Simulation summary

HSE06-D3(BJ)//r2SCAN+rVV10 gives (1-ethyl-1,4-cyclohexadiene)(ethylbenzene)ruthenium adsorbed on a full inhibitor layer of butylphosphonic acid (bound by BuPO3H2 + OH* → PC4H10O3* + H2O; 3.4 per nm²), less one molecule per cell, on amorphous SiO2 with 4.1 OH per nm² (1.45 nm² cell) (remark: not checked against measurements; one patch of a glass that a learned potential made; the slab has a lower form) a non-dissociative adsorption energy (negative if bound) of -1.07 eV.